Computed values

compound, system, theory, remark, log10 of the uptake rate on Mo(110) over that on Ta2O5 (250 °C)
clean Mo(110) vs. amorphous Ta2O5 with 4.7 OH/nm², "initial uptake of MoO2Cl2 after the inhibitor butylphosphonic acid (100 Pa; a full layer wherever it stays), gas-phase precursor at a pressure of 10 Pa", transition-state theory on optB88-vdW//r2SCAN+rVV10 (no better than guessing on published processes), "r2SCAN+rVV10 missed its lab check on sticking probabilities; first steps on ideal surfaces, not a film's selectivity; one patch of a glass that a learned potential made; the slab has a lower form; this approach missed its lab check on selectivity", -17.7